DFT results

With r²SCAN, we obtain for L11 PtCu (20 GPa) (remark: doubtful) a DOS near E_F (about ±0.2 eV) of 0.361 states/eV per atom.
Calculations on L21 HfPd2Al with WC yield a DOS near E_F (about ±0.2 eV) of 0.583 states/eV per atom and a Fermi velocity averaged over the Fermi surface of 4.683 10⁵ m/s.